Computed values

DFT-LDA gives CrW$_{2}$Ni$_{9}$ (P$\bar{3}$m1) a net magnetic moment of 0.40 μB/atom.

LDA+U predicts that CsNdS$_{2}$ (P6$_{3}$/mmc) (at 2 GPa) has a net magnetic moment of 0.75 μB/atom.